Calculated properties

KCoO2 (I-42d) (ion: K, by: vacancy, directions: 1) was studied in a learned potential (on structures that it relaxed and DFT didn't), where its K vacancy migration barrier along the lowest-energy path (machine-learning potential) equals 0.21 eV.